Simulation summary

r2SCAN gives a dilute Se dopant in Hf2AlSi2 in Immm (remark: it replaces Si) a heat of solution at saturation of 3.21 eV and a change of volume of 3.9 Å³ per solute atom. r2SCAN gives a dilute Al dopant in delta-WN (remark: it replaces W) a heat of solution at saturation of 0.33 eV and a change of volume of -2.8 Å³ per solute atom.